DFT results

Q: What does r2SCAN+rVV10 give for PtIrBr7 [Cmmm]?
A: The density is 4.75 g/cm³, the energy above competing phases is 302 meV/atom, the cohesive energy is 2.72 eV/atom and the states at Fermi level is 0.80 per eV per atom.